Computed values

YSi2TaO8 [I-4m2] by PBEsol → n_avg (long-wavelength limit, mean over directions) 2.045, refractive index difference ne − no 0.083
orthorhombic Sc4AsSe3 [Cmmm], +3% biaxial strain in the (001) plane, other dimensions held by PBEsol → calculated bandgap energy 0.00 eV
tetragonal ordered LiBeP0.5As0.5 [P4mm] by PBEsol → E_form -0.55 eV atom⁻¹
tetragonal ordered In0.8Al0.2P0.8As0.2 [I-4m2], at 1 GPa by rMS-RPBEl → volume 25.2 Å³/atom
rhombohedral Sc2SeP [R-3m] by PBEsol → electrical resistivity at 300 K 16.5 μΩ cm
orthorhombic PtCs2I2Br2 [Pmm2] by r2SCAN → total (electronic + ionic) dielectric constant 5.0
hexagonal AgTlS (silver thallium sulfide) [P-6m2] by MACE-MPA-0 (machine-learned potential) → bulk modulus B0 38 GPa
tetragonal Ta2Hf2Ru intermetallic [I4/mmm] by MACE-MPA-0 (machine-learned potential) → G_VRH 49.54 GPa, E_VRH 134.8 GPa, C11 279.2 GPa, C12 114.6 GPa, C13 143.8 GPa, C33 156.4 GPa
orthorhombic VWTi2Si4 (vanadium tungsten titanium silicide) [Pmm2] by r2SCAN → D_calc 6.433 g cm⁻³, mean NN distance 2.567 Å, cell length a 2.934 Å, b lattice parameter 7.991 Å, unit-cell edge length c 4.875 Å, average nearest-neighbor distance at the 12-coordinate V site 2.707 Å
HfTi2Ru3Al6 [Imm2] by PBEsol → volume 14.6 Å³/atom
orthorhombic CsLu2F7 (cesium lutetium fluoride) [Cmmm] by SevenNet-0 (machine-learned potential) → θD from elastic constants 308.3 K
orthorhombic BaCd2F6 (barium cadmium fluoride) [Immm] by r2SCAN → volume 15.1 Å³/atom
ZrTi3S8 [P1] by GFN1-xTB (tight binding) → hole conductivity effective mass (directional harmonic mean) 0.402 m_e, G_VRH 29.34 GPa, E_VRH 74.19 GPa, highest phonon frequency at q = 0 for the cell used in the calculation 386.8 cm^-1, ΔH_mix relative to TiS2 (P21/c) and ZrS2 (P21/c) -51.75 meV per atom, Poisson's ratio from the Hill-averaged bulk and shear moduli 0.265
tetragonal Ag3Cu intermetallic [P4/mmm] by r2SCAN → D_calc 10.16 g cm⁻³, mean NN distance 2.730 Å, cell length a 2.877 Å, unit-cell edge length c 7.649 Å, average nearest-neighbor distance at the 12-coordinate Ag site 2.847 Å
rhombohedral InSbO3 [R3m] by PBEsol → CBM effective mass 0.44 m_e
trigonal La3LuO6 (lanthanum lutetium oxide) [P3m1], +1.2% uniaxial strain along [0001] by HSE06+BSE (remark: doubtful) → binding energy of the first direct exciton 0.573 eV, index of refraction at 589 nm (excitons included) 2.168